Simulation summary

Pd(111) with P at the transition state for inward diffusion, phosphorus coverage 1.7 nm⁻², connecting the most favorable sites at most 2.15 Å and 2.15–4.3 Å beneath the surface
functional: rev-vdW-DF2
maximum host-atom displacement Δr$_{max}$: 0.43 Å
host-lattice strain energy: 2.49 eV

TS for N penetration into the Si/Ti-terminated Ti$_{5}$Si$_{3}$(0001) surface, 5 N adatoms per cell (10.4 per nm²), the least tightly bound one between its lowest-energy adsorbed and absorbed (up to 2.15 Å deep) states, the rest staying on the surface
functional: rev-vdW-DF2
remark: the highest saddle may be that of a move along the surface
maximum displacement d$_{max}$ of any host atom in response to all N in the supercell: 0.78 Å
host-lattice strain energy per cell due to all N atoms: 2.08 eV

Cl absorbed interstitially beneath the Si/Ti mixed-terminated (131) surface of C54-type TiSi$_{2}$, lattice labelled with a < b < c, θ = 1.4 Cl atoms nm⁻², preferred site 2.15–4.3 Å deep
functional: rev-vdW-DF2
remark: a host atom moved far off its site; metastable, as a structure with a displaced host atom lies over 1 eV lower
maximum host-atom displacement Δr$_{max}$: 1.50 Å
host-lattice strain energy: 4.13 eV

N(ads) on the Ru (10-11) facet, 3 N adatoms per cell (4.5 nm⁻²), the most weakly bound one in its preferred site while the rest remain adsorbed
functional: rev-vdW-DF2
maximum displacement d$_{max}$ of any host atom in response to all N in the supercell: 0.18 Å
host-lattice strain energy per cell due to all N atoms: 0.52 eV

N at the transition state for diffusion into the stepped Mo(321) surface, 10.8×10¹⁴ N atoms/cm² adlayer (6 per cell), weakest-bound atom, others on the surface, between most stable sites at ≤ 2.15 Å and 2.15–4.3 Å depth
functional: rev-vdW-DF2
remark: a whole plane shifted sideways, so it may depend on the slab's size
maximum displacement d$_{max}$ of any host atom in response to all N in the supercell: 0.76 Å
host-lattice strain energy per cell due to all N atoms: 4.13 eV

the transition state for diffusion of C into the N-terminated ε-TaN(10-11) surface, 1.2 C atoms/nm², between its most stable site up to 2.15 Å deep and that 2.15 to 4.3 Å deep
functional: rev-vdW-DF2
remark: the saddle leads to a state with a displaced host atom
maximum host-atom displacement Δr$_{max}$: 0.98 Å
host-lattice strain energy: 1.95 eV

interstitial N in the subsurface of Al-terminated Al$_{3}$Ta(110), energetically most favourable site 2.15–5 Å into the slab, at 1.4 N atoms per square nanometre
functional: rev-vdW-DF2
maximum host-atom displacement Δr$_{max}$: 0.15 Å
host-lattice strain energy: 0.33 eV

transition state of nitrogen in-diffusion at the silicon-terminated NiSi$_{2}$(111) surface, 3 N adatoms per cell (5.9 per nm²), the least tightly bound one between its lowest-energy adsorbed and absorbed (up to 2.58 Å deep) states, the rest staying on the surface
functional: rev-vdW-DF2
remark: the layer reconstructs the surface, and other reconstructions may be lower; a whole plane shifted sideways, so it may depend on the slab's size; the saddle leads to a state with a displaced host atom
maximum displacement d$_{max}$ of any host atom in response to all N in the supercell: 2.86 Å
host-lattice strain energy per cell due to all N atoms: 4.32 eV